Simulation summary

With DFT (r2SCAN), we obtain for Y3GaN (yttrium gallium nitride) [Pm-3m, cubic] a bulk modulus of 95 GPa.

With DFT (r2SCAN), we obtain for Ruddlesden–Popper Sr3Zr2O7 [Cmc2_1, orthorhombic] a shear modulus of 67 GPa and a Young's modulus of 173 GPa.

With r²SCAN+rVV10, we obtain for V2O3(SeO4)2 [C2/c, monoclinic] a shear modulus of 32 GPa and a Young's modulus of 78 GPa.

Calculations on CaSiP2 [I-42d, tetragonal] with DFT (r2SCAN) yield a net magnetic moment of 0.00 μB per atom.